First-principles data

Calculations on holes in gamma-ZnCl₂ with r2SCAN with spin–orbit coupling yield a (PF/τ)_max (300 K) of 14 ×10¹⁰ W/(m K² s), a (PF/τ)_max (600 K) of 35 ×10¹⁰ W/(m K² s) and a (PF/τ)_max (900 K) of 51 ×10¹⁰ W/(m K² s).